Calculated properties

GGA-PBEsol predicts that rutile TiO$_2$ with 1 Ti replaced by Ca and 1 oxygen vacancy in a supercell of 12 formula units (stress-free P1 phase, most stable arrangement tested, ideal rutile frame with a ≤ b, single-domain state at fixed strain and 0 K) (remark: the same calculation in r2SCAN+rVV10 missed its lab check; the rutile cell is partly reconstructed; the rutile cell can't hold a distortion that may lower it; a very soft mode makes the permittivity uncertain along one axis; functionals disagree on whether it's polar; the cell is polar, so this may be a frozen ferroelectric's response; undoped rutile TiO2 comes out much too soft) has a smallest eigenvalue of the static dielectric tensor of 97.5, an intermediate principal static relative permittivity of 134 and an ε$_{static}$ (largest eigenvalue) of 248. r2SCAN+rVV10 with PBEsol's Born charges and ε∞ gives CaZrO$_3$ with the perovskite structure (stress-free Pnma structure, pseudocubic axes a ≤ b ≤ c, single domain, 0 K, constant strain) a smallest eigenvalue of the static dielectric tensor of 28.7, an intermediate principal static relative permittivity of 29.4 and an ε$_{static}$ (largest eigenvalue) of 49.5. LDA predicts that Ruddlesden-Popper Ca3Zr2O7 ((001) film at +2% biaxial strain, space group Cmc21, the ideal Ruddlesden-Popper cell's axes a ≤ b, single domain at 0 K and fixed strain) (remark: not checked against measurements) has a smallest eigenvalue of the static dielectric tensor of 20.8, an intermediate principal static relative permittivity of 31.5 and an ε$_{static}$ (largest eigenvalue) of 32.5. GGA-PBEsol predicts that a (001) superlattice of rutile TiO2 and SiO2 (3 and 1 cation planes in turn, stress-free, space group Amm2, the ideal rutile cell's axes a ≤ b, single domain at 0 K and fixed strain) (remark: the same calculation in r2SCAN+rVV10 missed its lab check; the cell is polar, so this may be a frozen ferroelectric's response; undoped rutile TiO2 comes out much too soft) has a smallest eigenvalue of the static dielectric tensor of 37.2, an intermediate principal static relative permittivity of 44.8 and an ε$_{static}$ (largest eigenvalue) of 101. LDA gives perovskite SrTiO3 with 4 La for Sr and 4 Sc for Ti in 8 formula units (one quasi-random cell, stress-free, space group P1, pseudocubic axes a ≤ b ≤ c, single domain at 0 K and fixed strain) (remark: the same calculation in r2SCAN+rVV10 missed its lab check; the cell is polar, so this may be a frozen ferroelectric's response; omits the quantum motion that keeps real SrTiO3 non-polar) a smallest eigenvalue of the static dielectric tensor of 50.0, an intermediate principal static relative permittivity of 54.4 and an ε$_{static}$ (largest eigenvalue) of 71.5. LDA predicts that perovskite BaTiO$_3$ with 1 Ba replaced by Ca in a supercell of 8 formula units (stress-free, space group Cm, pseudocubic axes a ≤ b ≤ c, single domain at 0 K and fixed strain) (remark: the same calculation in r2SCAN+rVV10 missed its lab check; functionals disagree over twofold along one direction; functionals give different space groups; the cell is polar, so this may be a frozen ferroelectric's response) has a smallest eigenvalue of the static dielectric tensor of 40.4, an intermediate principal static relative permittivity of 307 and an ε$_{static}$ (largest eigenvalue) of 432. LDA gives rutile TiO2 with 2 Al for Ti and 1 O vacancy in 8 formula units (lowest arrangement found, (101) film clamped to the lattice of SnO2, space group P1, the ideal rutile cell's axes, single domain at 0 K and fixed strain) (remark: the same calculation in r2SCAN+rVV10 missed its lab check; the cell is polar, so this may be a frozen ferroelectric's response; undoped rutile TiO2 comes out much too soft) a smallest eigenvalue of the static dielectric tensor of 18.4, an intermediate principal static relative permittivity of 41.6 and an ε$_{static}$ (largest eigenvalue) of 133. LDA predicts that (La, Ta) co-doped rutile TiO$_2$ with 1 La and 1 Ta on Ti sites in 16 formula units (stress-free P1 phase, most stable arrangement tested, ideal rutile frame with a ≤ b, single-domain state at fixed strain and 0 K) (remark: the same calculation in r2SCAN+rVV10 missed its lab check; the rutile cell is partly reconstructed; the rutile cell can't hold a distortion that may lower it; the cell is polar, so this may be a frozen ferroelectric's response; undoped rutile TiO2 comes out much too soft) has a smallest eigenvalue of the static dielectric tensor of 66.6, an intermediate principal static relative permittivity of 134 and an ε$_{static}$ (largest eigenvalue) of 192. r2SCAN+rVV10 with PBEsol's Born charges and ε∞ predicts that (Al, Ta) co-doped rutile TiO$_2$ with 1 Al and 1 Ta on Ti sites in 8 formula units ((110)-oriented film constrained to the RuO$_2$ lattice, most stable arrangement tested, Cm phase, ideal rutile frame with a ≤ b, single-domain state at fixed strain and 0 K) (remark: this method missed its lab check; for one orientation of the dopants; the cell is polar, so this may be a frozen ferroelectric's response; undoped rutile TiO2 comes out much too soft) has a smallest eigenvalue of the static dielectric tensor of 90.6, an intermediate principal static relative permittivity of 93.1 and an ε$_{static}$ (largest eigenvalue) of 152. LDA predicts that rutile TiO$_2$ with 2 Ti replaced by Al and 1 oxygen vacancy in a supercell of 16 formula units (min-energy config. found, (100) film, +1% biaxial strain, SG P1, ideal rutile axes, monodomain, 0 K, const. strain) (remark: the same calculation in r2SCAN+rVV10 missed its lab check; the rutile cell can't hold a distortion that may lower it; the cell is polar, so this may be a frozen ferroelectric's response; undoped rutile TiO2 comes out much too soft) has a smallest eigenvalue of the static dielectric tensor of 66.4, an intermediate principal static relative permittivity of 122 and an ε$_{static}$ (largest eigenvalue) of 830. GGA-PBEsol predicts that Sr$_2$TiO$_4$ in the Ruddlesden-Popper structure ((001) film at +2% biaxial strain, space group Fmm2, the ideal Ruddlesden-Popper cell's axes a ≤ b, single domain at 0 K and fixed strain) (remark: the same calculation in r2SCAN+rVV10 missed its lab check; functionals disagree on whether it's polar; the cell is polar, so this may be a frozen ferroelectric's response) has a smallest eigenvalue of the static dielectric tensor of 17.9, an intermediate principal static relative permittivity of 244 and an ε$_{static}$ (largest eigenvalue) of 580. GGA-PBEsol gives rutile TiO2 with 1 Al for Ti and 1 interstitial H in 8 formula units (lowest arrangement found, (101) film clamped to the lattice of IrO2, space group P1, the ideal rutile cell's axes, single domain at 0 K and fixed strain) (remark: the same calculation in r2SCAN+rVV10 missed its lab check; for one orientation of the dopants; the cell is polar, so this may be a frozen ferroelectric's response; undoped rutile TiO2 comes out much too soft) a smallest eigenvalue of the static dielectric tensor of 80.4, an intermediate principal static relative permittivity of 168 and an ε$_{static}$ (largest eigenvalue) of 216. LDA gives layered perovskite Sr$_3$Ti$_2$O$_7$ (Ruddlesden-Popper type) with Zr occupying 2 of the Ti sites in every 2 formula units (lowest arrangement found, stress-free, space group P21, the ideal Ruddlesden-Popper cell's axes a ≤ b, single domain at 0 K and fixed strain) (remark: the same calculation in r2SCAN+rVV10 missed its lab check; functionals disagree on whether it's polar; the cell is polar, so this may be a frozen ferroelectric's response) a smallest eigenvalue of the static dielectric tensor of 22.2, an intermediate principal static relative permittivity of 38.0 and an ε$_{static}$ (largest eigenvalue) of 84.3. LDA predicts that B/F co-substituted anatase TiO$_2$ with 1 B on the Ti sublattice and 1 F on the O sublattice per 8 f.u. (space group P1, lowest-energy configuration sampled, fully relaxed at zero pressure, a ≤ b in the parent anatase frame, single domain, strain held fixed, 0 K) (remark: the same calculation in r2SCAN+rVV10 missed its lab check; the cell is polar, so this may be a frozen ferroelectric's response) has a smallest eigenvalue of the static dielectric tensor of 23.6, an intermediate principal static relative permittivity of 33.9 and an ε$_{static}$ (largest eigenvalue) of 43.3. r2SCAN+rVV10 with PBEsol's Born charges and ε∞ predicts that SrTiO$_3$ with the perovskite structure ((111) film biaxially strained by -3%, C2/m structure, pseudo-cubic cell with a ≤ b ≤ c, single domain, clamped at constant strain, 0 K) (remark: this method missed its lab check; functionals disagree over twofold along one direction; omits the quantum motion that keeps real SrTiO3 non-polar) has a smallest eigenvalue of the static dielectric tensor of 130, an intermediate principal static relative permittivity of 146 and an ε$_{static}$ (largest eigenvalue) of 307. GGA-PBEsol gives perovskite SrTiO$_3$ with 1 Mg substituting for Ti and 1 O vacancy per 8 formula units (stress-free P1 cell, most stable ordering found, pseudocubic frame with a ≤ b ≤ c, single-domain state at 0 K, strain held fixed) (remark: the same calculation in r2SCAN+rVV10 missed its lab check; a very soft mode makes the permittivity uncertain along one axis; functionals disagree over twofold along one direction; the cell is polar, so this may be a frozen ferroelectric's response; omits the quantum motion that keeps real SrTiO3 non-polar) a smallest eigenvalue of the static dielectric tensor of 193, an intermediate principal static relative permittivity of 237 and an ε$_{static}$ (largest eigenvalue) of 1090. LDA gives (In, Sb) co-doped rutile TiO$_2$ with 1 In and 1 Sb on Ti sites in 8 formula units (stress-free monoclinic cell (Cm), most stable ordering examined, axes of the rutile prototype with a ≤ b, constant-strain values for one domain at 0 K) (remark: the same calculation in r2SCAN+rVV10 missed its lab check; the cell is polar, so this may be a frozen ferroelectric's response; undoped rutile TiO2 comes out much too soft) a smallest eigenvalue of the static dielectric tensor of 70.3, an intermediate principal static relative permittivity of 85.1 and an ε$_{static}$ (largest eigenvalue) of 126. LDA gives LaScO$_3$ with the perovskite structure ((001) film, biaxial ε$_∥$ = 0%, SG Pnma, pc axes a ≤ b, monodomain, 0 K, const. strain) (remark: not checked against measurements) a smallest eigenvalue of the static dielectric tensor of 28.0, an intermediate principal static relative permittivity of 30.6 and an ε$_{static}$ (largest eigenvalue) of 31.2. GGA-PBEsol predicts that (Sc, H) co-doped rutile TiO$_2$ (2 Ti-site Sc and 2 interstitial H in 8 f.u.) (stress-free P1 phase, most stable arrangement tested, ideal rutile frame with a ≤ b, single-domain state at fixed strain and 0 K) (remark: the same calculation in r2SCAN+rVV10 missed its lab check; undoped rutile TiO2 comes out much too soft) has a smallest eigenvalue of the static dielectric tensor of 40.4, an intermediate principal static relative permittivity of 41.2 and an ε$_{static}$ (largest eigenvalue) of 52.1. r2SCAN+rVV10 with PBEsol's Born charges and ε∞ gives anatase TiO2 with 1 Al for Ti and 1 Cl for O in 8 formula units (lowest arrangement found, stress-free, space group P1, the ideal anatase cell's axes a ≤ b, single domain at 0 K and fixed strain) (remark: this method missed its lab check; the cell is polar, so this may be a frozen ferroelectric's response) a smallest eigenvalue of the static dielectric tensor of 23.1, an intermediate principal static relative permittivity of 39.7 and an ε$_{static}$ (largest eigenvalue) of 62.5. GGA-PBEsol gives perovskite SrTiO$_3$ with 2 Y substituting for Ti and 1 O vacancy per 8 formula units (stress-free P1 cell, most stable ordering found, pseudocubic frame with a ≤ b ≤ c, single-domain state at 0 K, strain held fixed) (remark: the same calculation in r2SCAN+rVV10 missed its lab check; the cell is polar, so this may be a frozen ferroelectric's response; omits the quantum motion that keeps real SrTiO3 non-polar) a smallest eigenvalue of the static dielectric tensor of 25.7, an intermediate principal static relative permittivity of 31.1 and an ε$_{static}$ (largest eigenvalue) of 36.1. GGA-PBEsol predicts that an anatase-type TiO$_2$–HfO$_2$ superlattice with (001) stacking (3 and 1 cation planes in turn, stress-free, space group C2, the ideal anatase cell's axes a ≤ b, single domain at 0 K and fixed strain) (remark: the same calculation in r2SCAN+rVV10 missed its lab check; functionals disagree on whether it's polar; the cell is polar, so this may be a frozen ferroelectric's response) has a smallest eigenvalue of the static dielectric tensor of 21.2, an intermediate principal static relative permittivity of 64.1 and an ε$_{static}$ (largest eigenvalue) of 73.2. r2SCAN+rVV10 with PBEsol's Born charges and ε∞ gives rutile-structured TiO$_2$ ((110) film strained 50% of the way to the lattice of MoO2, space group Imma, the ideal rutile cell's axes a ≤ b, single domain at 0 K and fixed strain) (remark: this method missed its lab check; undoped rutile TiO2 comes out much too soft) a smallest eigenvalue of the static dielectric tensor of 90.4, an intermediate principal static relative permittivity of 101 and an ε$_{static}$ (largest eigenvalue) of 157. LDA gives Sr$_3$Zr$_2$O$_7$ in the Ruddlesden-Popper structure ((001) film at +2% biaxial strain, space group Cmc21, the ideal Ruddlesden-Popper cell's axes a ≤ b, single domain at 0 K and fixed strain) (remark: not checked against measurements) a smallest eigenvalue of the static dielectric tensor of 16.9, an intermediate principal static relative permittivity of 30.3 and an ε$_{static}$ (largest eigenvalue) of 42.5.